We ran N12 on a Bi$_2$Pb$_2$RbCs(010) slab [Imm2] (thickness t = 14.0 Å) and found that its electron affinity is 2.63 eV.
We ran r²SCAN on a (110) surface slab of Cu$_2$RuY$_8$ (~10 Å thick, indexed on the ordered crystal's axes, outermost Y replaced by Gd) and found that its work function is 2.85 eV.
We ran HSE on the (100) surface of ScZr2Fe [Pnma] (9.4 Å film) (remark: doubtful: it includes the strain energy of another functional's geometry) and found that its surface energy is 1.66 J/m².
When neutral C in an interstitial position in NiZr$_4$Ge [I422] (24-atom cell, chemical potentials of the pure elements) is calculated with TM (remark: doubtful: it includes the strain energy of another functional's geometry), the formation energy is -0.37 eV.
We ran HSE on the (100) surface of Sn3Ge2Si [I-4m2] (6.5 Å film, hydrogen-capped) and found that its computed band gap is 1.74 eV.
When a CoRu$_5$(10$\bar{1}$0) slab [R32] (thickness t = 4.0 Å) is calculated with r²SCAN, the mean distance to the nearest neighbour is 2.460 Å, the distance between the film's outermost nuclei is 2.570 Å and the shortest distance between two atoms is 2.403 Å.
We ran PBEsol+DMFT on a Ti$_2$CO(110) slab [I4$_1$/amd] (thickness t = 7.5 Å) and found that its computed band gap is 0.00 eV.
We ran vdW-DF3-opt2 on the (001) surface of SrCa2Te3 [Immm] (13.6 Å film) and found that its surface energy is 0.80 J/m².
We ran HSE on a MAX-phase GaV$_2$C(11$\bar{2}$0) slab (thickness t = 4.4 Å) and found that its computed band gap is 0.00 eV.
When a neutral O vacancy (1-fold site) in CaNi2P2O8 [R-3] (52-atom cell) is calculated with r²SCAN, the mean outward shift of the defect site's first shell of neighbours is -0.145 Å and the largest shift of a host atom is 0.184 Å.
We ran GGA-PBEsol on TaW$_2$Nb [Immm] and found that its volume is 16.5 Å³ per atom.
When a CaSrO$_4$(010) slab [C2/m] (thickness t = 4.7 Å) is calculated with HISS, the computed band gap is 4.49 eV.